Compound	Space group	Case	Theory	Remark	Result
Dy2Cu2Sn	P4/mbm	(201) surface	DFT (r2SCAN)	on (201), O next to Dy, H to Cu and Dy	barrier to splitting adsorbed H2O in r2SCAN 0.30 eV; energy of H2O's fragments side by side in r2SCAN -2.52 eV; transition-state energy for splitting H2O in r2SCAN -0.683 eV
La$_2$Pt$_4$AlSi$_3$	P-4m2	neutral La vacancy (VLa)	DFT (r2SCAN)	-	change of the net moment by a vacancy 0.00 μB